Computed values

r2SCAN run on Ge dangling bond (backed by three O) with added O near the interface of GeO2 on Ge(001), 3.6 Å into the amorphous GeO2 from interface 2 (remark: one site in one model; a nearby site is lower; a lower state of another sort isn't counted; the site was built around H, so may be tight; a lower structure may be missing; the passivant also bonds to other atoms; its rebonding leaves an atom further out short of a bond; not checked against measurements) finished: passivation energy relative to O2 molecules (negative if exothermic) with the Fermi level at Ge midgap = -2.54 eV, ΔE_pass for H2O → H2 passivation (exothermic < 0), EF at midgap of Ge = -0.05 eV
HISS run on aluminum dangling bond with three N neighbours plus an added O atom, near the interface of Si3N4 grown on the polar faces of Al0.25Ga0.75N, 0.7 Å into the Al0.25Ga0.75N from interface 1, the metal face, (0001), of Al0.25Ga0.75N against Si3N4 (remark: one site in one model; the site was built around H, so may be tight; a lower structure may be missing; the passivant also bonds to other atoms; the defect moves or rebonds away from this site; not checked against measurements) finished: passivation energy referenced to molecular O2 (negative = exothermic, EF at mid-gap of Al0.25Ga0.75N) = -4.89 eV, passivation reaction energy (negative if exothermic) from H2O, releasing H2 (Fermi level at mid-gap of Al0.25Ga0.75N) = -2.13 eV
r2SCAN run on Si dangling bond (backed by one Ge, one O and one Si) with added O near the interface of HfO2/SiO2 on Si0.5Ge0.5(001) strained to Si, 0.6 Å into the Si0.5Ge0.5 from interface 1, the upper (001) face of Si0.5Ge0.5 against SiO2 (remark: one site in one model; the site was built around H, so may be tight; a lower structure may be missing; the passivant also bonds to other atoms; not checked against measurements) finished: passivation energy referenced to molecular O2 (negative = exothermic, EF at mid-gap of Si0.5Ge0.5) = -5.11 eV, passivation reaction energy (negative if exothermic) from H2O, releasing H2 (Fermi level at mid-gap of Si0.5Ge0.5) = -2.63 eV